First-principles data

Compound  Symmetry  Case  Method  Result  lab value
NaNbN$_{2}$  R$\bar{3}$m  (10$\bar{1}$4)-oriented surface  r²SCAN  ionization potential (IP) 4.2 eV  -
FeGa$_{2}$  Fddd  -  r²SCAN  magnetic moment per atom 0.0 μB/atom  -
Li3Te2  P-3m1  -  r²SCAN  calculated electronic band gap 0.0 eV  -
RhPS  Pca2$_{1}$  -  r2SCAN+rVV10  density 6.11 g/cm^3; energy relative to the most stable decomposition products -221 meV atom⁻¹; cohesive energy of the solid 5.04 eV/atom  RhPS (pyrite type): density = 6.14 g/cm³ (298 K, X-ray density)
ZrCoPd$_{2}$  P3m1  -  r²SCAN  volume 15 A^3/atom  -
Sc$_{4}$B$_{3}$Bi  Cm  -  r²SCAN  ΔH$_{f}$ -0.6 eV/atom  -
Sc$_{2}$TiN$_{3}$  I4/mmm  -  linear response in r2SCAN  e-ph coupling parameter λ from the r²SCAN meta-GGA 0.44  -
YNiCoO$_{4}$  Pnma  -  r2SCAN+U  volume 10 A^3/atom  -
yttrium borate  Pnma  -  r²SCAN  density 4.09 g/cm^3; energy relative to the most stable decomposition products 44 meV atom⁻¹; cohesive energy of the solid 7.10 eV/atom  -
Pd$_{5}$As$_{3}$  Imm2  -  r2SCAN+rVV10  ΔH$_{f}$ -0.3 eV/atom  -
SrAlSbO4  P-1  -  r²SCAN  density 4.79 g/cm^3; energy relative to the most stable decomposition products 42 meV atom⁻¹; cohesive energy of the solid 5.39 eV/atom  -
molybdenum sulfide selenide  P$\bar{3}$m1  (0001)-oriented surface  r2SCAN+rVV10  surface energy γ 0.2 J/m2  -